Calculated properties

Calculations on Li incorporated on the Al sublattice (Li_{Al}) in Al3N4Y (Cm) (ordered-alloy cell, site 2a, N coordination number 4, mean interatomic distance to these N atoms 1.95 Å) with DD-RSH-CAM (remark: this charge state isn't settled) yield a shortest Li–N bond length, q = -2 of 2.01 angstrom and an off-centre displacement of the Li atom at charge -2 of 0.04 angstrom.
With hybrid DFT (HSE06), we obtain for an interstitial Li atom (Li_{i}) in Al7BN8 (Cm) (atomically ordered alloy) (remark: this charge state isn't settled) a shortest Li–N bond length, q = -1 of 1.80 angstrom and a shortest Li–N bond length, q = -3 of 1.82 angstrom.